According to DFT (LDA), Cr₂PI (Pmn2₁) (uniaxially strained by +2% along [001], zero transverse strain) has an average DOS within approximately ±0.2 eV of the Fermi level of 0.664 states/eV per atom and a highest spin moment of any atom of 3.444 Bohr magnetons. According to DFT (PBEsol), Pt₃CoGeSi₃ (Pm) (under biaxial strain of -1.5% in the (001) plane) has an average DOS within approximately ±0.2 eV of the Fermi level of 0.281 states/eV per atom, an E_strain of 6.579 meV atom⁻¹ and an average of the two in-plane principal stresses (tension taken as positive) of -4.901 GPa. At the DFT (PBEsol) level, full-Heusler MnFe₂Si (uniaxial [111] strain of +2.4%) shows an average DOS within approximately ±0.2 eV of the Fermi level of 1.000 states/eV per atom, a mean Fermi speed of 1.309 10⁵ m/s, a DOS spin polarization near EF of 97.84 %, a highest spin moment of any atom of 2.422 Bohr magnetons, an E_strain of 7.939 meV atom⁻¹ and a σ (uniaxial, tension positive) of 9.723 GPa. According to DFT (PBE), AgZnGaAs₂ (P2/m) has an average DOS within approximately ±0.2 eV of the Fermi level of 0.341 states/eV per atom. According to DFT (PBEsol), Fe₅Co₃ (Im-3m) (under biaxial strain of -0.8% in the (001) plane) has an average DOS within approximately ±0.2 eV of the Fermi level of 0.503 states/eV per atom, a DOS spin polarization near EF of -35.47 %, a highest spin moment of any atom of 2.643 Bohr magnetons, an E_strain of 1.458 meV atom⁻¹ and an average of the two in-plane principal stresses (tension taken as positive) of -2.488 GPa. According to DFT (PBE), RuMo₂Al (Fm-3m) has an average DOS within approximately ±0.2 eV of the Fermi level of 1.252 states/eV per atom and a mean Fermi speed of 3.392 10⁵ m/s. At the DFT (r2SCAN) level, PtNi₃Sn₂Si₂ (Pm) shows an average DOS within approximately ±0.2 eV of the Fermi level of 0.279 states/eV per atom. According to DFT (LDA), ordered Hf₀.₅Ti₀.₅S₂ (I-4m2) (at 5 gigapascals) (remark: doubtful) has an average DOS within approximately ±0.2 eV of the Fermi level of 0.165 states/eV per atom. At the PBE+D3(BJ) level, ordered FeSe₀.₂₅Te₀.₇₅ (P4mm) shows an average DOS within approximately ±0.2 eV of the Fermi level of 0.665 states/eV per atom, a DOS spin polarization near EF of 20.26 % and a highest spin moment of any atom of 2.012 Bohr magnetons. At the DFT (PBEsol) level, ordered W₀.₅Mo₀.₅Si₂ (P4/mmm) (uniaxial [110] strain of +1%) shows an average DOS within approximately ±0.2 eV of the Fermi level of 0.085 states/eV per atom, an E_strain of 1.851 meV atom⁻¹ and a σ (uniaxial, tension positive) of 4.470 GPa. According to DFT (PBE), a nanosheet of ZrSn₂STe₄Se has an average DOS within approximately ±0.2 eV of the Fermi level of 0.284 states/eV per atom. According to DFT (PBEsol), Cu₂ZnSnO₄ (P-3m1) (under biaxial strain of +0.75% in the (0001) plane) (remark: doubtful) has an average DOS within approximately ±0.2 eV of the Fermi level of 0.454 states/eV per atom. At the WC level, LaAgV₂O₆ (P4/mmm) (at 8 gigapascals) shows an average DOS within approximately ±0.2 eV of the Fermi level of 0.350 states/eV per atom, a DOS spin polarization near EF of 13.96 % and a highest spin moment of any atom of 0.507 Bohr magnetons. At the DFT (r2SCAN) level, AuTe₂I (Pmma) ((001)-plane biaxial strain: +2.4%, cell clamped out of plane) (remark: doubtful) shows an average DOS within approximately ±0.2 eV of the Fermi level of 0.125 states/eV per atom. At the LAK level, WHfSi₂ (Pmc2₁) shows an average DOS within approximately ±0.2 eV of the Fermi level of 0.562 states/eV per atom. According to DFT (PBE), ordered W₀.₇₅Mo₀.₂₅ (R-3m) has an average DOS within approximately ±0.2 eV of the Fermi level of 0.496 states/eV per atom and a mean Fermi speed of 7.542 10⁵ m/s.